DFT results

Compound, Symmetry, System, Method, Remark, ⁷³Ge quadrupolar coupling constant [MHz], Integrated spin magnetization in the atom's Voronoi volume [electrons]
rutile GeO2, P42/mnm, "As on Ge's site next to Si on Ge's site, charge 0, spin 1/2, about C2v symmetry, nucleus: Ge with 6 O at 1.86 to 1.91 Å, 3.48 Å from the atom with the most spin, mean of 2 alike", r2SCAN on HSE06 geometries, this charge is never the stable one, 16.9, 0.006